Relaxed structures from a DFT study of the aqueous equilibrium [Co(C3H4N2)(H2O)5]³⁺ ⇌ [Co(C3H4N2)(OH)(H2O)4]²⁺ + H⁺; ligand, in any protonation state: imidazole

They can include metastable forms and fragments. Learned potentials proposed many of the starting structures.

A dissolved species with 12 outer waters (3 C, 1 Co, 38 H, 2 N and 17 O atoms, charge +3, singlet), relaxed in B3LYP-D4 in a continuum of water:
61
pbc="F F F"
Co -0.238 -0.638 0.362
C -2.327 -4.151 0.622
C -2.024 -2.968 0.001
N -1.033 -2.341 0.731
C -0.741 -3.116 1.77
N -1.51 -4.217 1.729
H -3.038 -4.934 0.376
H -2.446 -2.53 -0.898
H -0.003 -2.909 2.539
O 0.504 1.105 0.026
O -1.846 -0.08 -0.539
O 0.553 -1.373 -1.221
O -0.961 0.01 2.012
O 1.357 -1.143 1.306
H 0.246 1.507 -0.846
H 1.201 -0.8 -1.719
H -1.781 -0.086 -1.535
H 2.182 -1.041 0.754
H -1.916 -0.267 2.134
H -1.483 -4.974 2.41
H 1.507 -0.583 2.13
H 1.473 1.275 0.15
H -2.064 0.87 -0.313
H -0.932 1.005 2.095
H -0.026 -1.809 -1.896
O 3.059 1.958 0.21
H 2.993 2.29 -0.713
H 3.509 1.087 0.161
O 2.356 2.596 -2.402
H 1.378 2.704 -2.402
H 2.702 3.205 -3.072
O 1.854 2.86 2.485
H 2.321 3.582 2.932
H 2.359 2.668 1.658
O 2.487 -0.12 -2.53
H 2.667 -0.464 -3.418
H 2.495 0.868 -2.601
O -2.26 2.528 -0.099
H -1.796 2.719 0.751
H -3.158 2.878 -0.003
O 3.606 -0.732 -0.115
H 3.37 -0.655 -1.07
H 4.365 -1.332 -0.061
O -0.829 -2.525 -3.23
H -0.258 -2.951 -3.89
H -1.494 -3.192 -2.992
O -0.861 2.673 2.269
H -1.266 3.036 3.071
H 0.11 2.858 2.343
O -1.696 0.071 -3.215
H -2.548 0.211 -3.656
H -1.419 -0.847 -3.438
O -3.449 -0.833 2.355
H -3.828 -1.071 1.493
H -4.06 -0.175 2.722
O -0.39 2.337 -2.194
H -1.121 2.658 -1.626
H -0.776 1.592 -2.703
O 1.882 0.282 3.465
H 1.174 0.184 4.119
H 1.871 1.238 3.215

A dissolved species with 12 outer waters (3 C, 1 Co, 37 H, 2 N and 17 O atoms, charge +2, singlet), relaxed in B3LYP-D4 in a continuum of water:
60
pbc="F F F"
Co -0.029 0.197 0.195
C 3.563 2.061 0.763
C 2.411 1.846 0.051
N 1.677 0.881 0.71
C 2.362 0.523 1.794
N 3.508 1.22 1.851
H 4.401 2.731 0.59
H 2.068 2.305 -0.87
H 2.054 -0.214 2.531
O 0.543 -1.576 0.473
O 0.571 0.122 -1.636
O -0.636 0.365 2.032
O -1.786 -0.521 -0.314
O -0.6 2.022 -0.17
H 1.506 -1.603 0.368
H -2.079 -1.287 0.266
H -0.042 -0.439 -2.174
H -0.606 -0.513 2.491
H -0.901 2.586 0.596
H 4.225 1.133 2.597
H -2.542 0.125 -0.297
H -1.577 0.689 2.103
H 1.481 -0.308 -1.714
H -1.245 2.146 -0.916
O 5.502 1.038 3.84
H 5.191 1.225 4.74
H 5.915 0.162 3.904
O -0.435 -2.217 2.784
H 0.106 -2.137 1.94
H 0.126 -2.625 3.459
O -0.024 -3.391 -1.399
H 0.123 -2.727 -0.661
H -0.465 -4.154 -0.997
O -2.327 2.417 -2.204
H -2.411 3.336 -2.5
H -2.099 1.883 -3.013
O -3.09 1.416 2.228
H -3.725 1.103 2.889
H -3.531 1.344 1.349
O -3.875 1.179 -0.38
H -4.689 0.784 -0.727
H -3.491 1.727 -1.11
O -1.389 3.533 1.887
H -1.811 4.362 1.613
H -2.125 2.948 2.173
O 2.455 -3.572 -2.512
H 2.358 -3.707 -3.467
H 1.535 -3.608 -2.149
O 2.938 -0.994 -1.794
H 2.832 -1.926 -2.122
H 3.525 -0.558 -2.429
O -2.669 -2.487 1.232
H -1.96 -2.581 1.909
H -2.696 -3.339 0.771
O -1.711 0.867 -4.345
H -0.897 1.164 -4.78
H -1.489 -0.01 -3.962
O -1.33 -1.465 -2.863
H -1.803 -1.184 -2.051
H -0.891 -2.296 -2.569
